the reaction SiCl3OC(CH3)(CHC(CH3)(O))* → acac* + SiCl3* on Si-terminated MnP-type RhSi(011) (axes b < a < c), acac: acetylacetonate by rev-vdW-DF2 (remark: this method missed its lab check) => transition-state level on the energy profile, with the gas-phase reactant as zero -0.49 eV
a-Si3N4 with an areal density of 4.3 per nm² for NH2 and 4.3 per nm² for NH, inhibitor layer of HCOOH (bound by HCOOH + NH2* → CHO2* + NH3), 1.16 nm² of surface per supercell by optB88-vdW//r2SCAN+rVV10 (remark: r2SCAN+rVV10 missed its lab check on layers' densities and losses; one patch of a glass that a learned potential made; the slab has a lower form) => saturated surface coverage, with filling stopped when sites run out or the energy gain per further molecule is more than 0.6 eV below that of the first 4.3 molecules per nm²
amorphous InGaZnO4 (a-InGaZnO4), O atom (bonded to 2 In and 1 Zn; 2.95 Å from the defect) at an O vacancy holding one H (charge -1; as H on metal; the missing O was bonded to 1 In, 2 Ga and 1 Zn; nearest metals Zn at 1.8 Å, Ga at 2.2 Å, Ga at 2.4 Å, In at 2.5 Å and Ga at 2.9 Å) by r²SCAN (remark: such values missed their lab check; a learned potential made the glass; it may ionize in a larger cell; metals trap two of the electrons, and in HSE06 such forms are almost never as stable as charge +1; includes a lasting rearrangement of the glass) => ¹⁷O quadrupolar coupling constant C_Q 5.32 MHz, ηQ 0.56
non-crystalline Si2N2O, reaction Si-O + H2 → Si-H + H-O of one molecule with one Si-O bond, one 1.68 Å bond chosen for a low-energy final state, first coordination shell 3 O + 1 N around the attacked Si and 2 Si around the leaving O, whose bond angle is 89° by rev-vdW-DF2 on r2SCAN+rVV10 geometries (remark: not checked against measurements; a learned potential made the glass) => encounter complex energy relative to the infinitely separated molecule and glass 0.34 eV
interstitial O in amorphous In-Ga-O with an In/Ga atomic ratio of 1/1, at a site where it rests at charge 0 as a peroxide ion, with O bonded to Ga at 1.93 Å, Ga at 1.94 Å, and O bonded to Ga at 1.98 Å, In at 2.15 Å, Fermi level at the conduction band minimum, against ½O2 by HSE06 (remark: a learned potential made the glass; not checked against measurements, and a related check on crystals missed; one site in one model) => ΔEf (charge 0) 1.25 eV
Si(OH)3-SiH3 + HF2⁻ + NH4⁺ (aqueous Si–Si cleavage, Si cluster model), 1 M pre-complexed etchant, +3 explicit H2O, associative route by ωB97M-V/SMD//B3LYP-D4 (remark: this method missed its lab check) => relative Gibbs energy of IM3 at 25 °C (bond broken, new group bound to the center, separated reactants = 0) 46.4 kJ mol⁻¹, ΔG_TS4 relative to the sum of the isolated reactants (transfer of 2 H, T = 25 °C) 63.7 kJ mol⁻¹, Gibbs free energy of the product complex relative to the separated reactants at 25 °C -110.2 kJ mol⁻¹
wurtzite AlN (P63mc), (Vac_Al + O_N) complex, charge -1, spin 1/2, about C1 symmetry, nucleus: Al with 4 N at 1.87 to 1.89 Å, 1.88 Å from the atom with the most spin by r2SCAN on HSE06 geometries (remark: the sign means little, as η is near 1) => ²⁷Al quadrupolar coupling constant 3.24 MHz
interstitial H in amorphous In-Zn-O with an In/Zn atomic ratio of 1/3, +1 charge state, OH with O bonded to Zn×2 (2.04/2.10 Å) and In (2.32 Å), d(H···O) = 2.19 Å to the next O by r²SCAN (remark: a learned potential made the glass; this method's wavenumbers just missed their lab check) => harmonic O-H stretching frequency 3641 1/cm, length of the O–H bond 0.970 Å, Bader charge of the hydrogen atom 0.56 e
isolated neutral Fe–Fe atom pair, lowest state identified, atoms colliding head-on, vs. initial relative kinetic energy by scalar-relativistic Hartree-Fock (remark: not checked against measurements) => distance of closest approach at 3000 eV 0.3601 Å
solid Mn(SiCl3)(CO)5, molecular crystal, space group P21/c, 8 formula units per primitive cell by rev-vdW-DF2 (remark: this method missed its lab check on differences between like compounds) => ZPE correction to the sublimation energy -3.0 kJ mol⁻¹
BOC(CH3)(CHC(CH3)(O))* → acac* + B* on the Mo(321) surface, acac: acetylacetonate by rev-vdW-DF2 (remark: this method missed its lab check) => transition-state energy relative to the adsorbed reactant 0.57 eV
cyclo[CH(SiH2)CHCHCHCH]/CsCl-type RuSi(110) (Ru/Si termination) by rev-vdW-DF2 => maximum C-C bond length within the adsorbate 1.52 Å